With G0W0@ωB97X-D3(BJ)//ωB97X-D3(BJ), we obtain for gaseous SiH3(hfac) (name: (hexafluoroacetylacetonato)silane) a binding energy of occupied level 7 counted down from the HOMO, degenerate levels counted once of 15.1 eV, a binding energy of occupied level 8 counted down from the HOMO, degenerate levels counted once of 15.3 eV, a binding energy of occupied level 9 counted down from the HOMO, degenerate levels counted once of 15.7 eV, a binding energy of occupied level 10 counted down from the HOMO, degenerate levels counted once of 15.8 eV, a binding energy of occupied level 11 counted down from the HOMO, degenerate levels counted once of 16.3 eV and a binding energy of occupied level 12 counted down from the HOMO, degenerate levels counted once of 16.4 eV.

With G0W0@ωB97X-D3(BJ)//ωB97X-D3(BJ), we obtain for gaseous BMe2Et (name: ethyldimethylborane) a binding energy of occupied level 7 counted down from the HOMO, degenerate levels counted once of 14.1 eV, a binding energy of occupied level 8 counted down from the HOMO, degenerate levels counted once of 14.8 eV, a binding energy of occupied level 9 counted down from the HOMO, degenerate levels counted once of 15.3 eV and a binding energy of occupied level 10 counted down from the HOMO, degenerate levels counted once of 15.5 eV.

Calculations on gaseous Si(OH)(OtBu)2 (name: bis(tert-butoxo)(hydroxo)silicon) with G0W0@ωB97X-D3(BJ)//ωB97X-D3(BJ) (remark: not checked against measurements) yield a binding energy of occupied level 7 counted down from the HOMO, degenerate levels counted once of 12.6 eV, a binding energy of occupied level 8 counted down from the HOMO, degenerate levels counted once of 12.9 eV, a binding energy of occupied level 9 counted down from the HOMO, degenerate levels counted once of 13.1 eV, a binding energy of occupied level 10 counted down from the HOMO, degenerate levels counted once of 13.1 eV, a binding energy of occupied level 11 counted down from the HOMO, degenerate levels counted once of 13.3 eV and a binding energy of occupied level 12 counted down from the HOMO, degenerate levels counted once of 13.6 eV.

Calculations on gaseous c-C4H3F5 (name: 1,1,2,2,3-pentafluorocyclobutane) with G0W0@ωB97X-D3(BJ)//ωB97X-D3(BJ) yield a binding energy of occupied level 7 counted down from the HOMO, degenerate levels counted once of 16.6 eV, a binding energy of occupied level 8 counted down from the HOMO, degenerate levels counted once of 17.0 eV, a binding energy of occupied level 9 counted down from the HOMO, degenerate levels counted once of 17.2 eV, a binding energy of occupied level 10 counted down from the HOMO, degenerate levels counted once of 18.0 eV, a binding energy of occupied level 11 counted down from the HOMO, degenerate levels counted once of 18.5 eV and a binding energy of occupied level 12 counted down from the HOMO, degenerate levels counted once of 19.2 eV.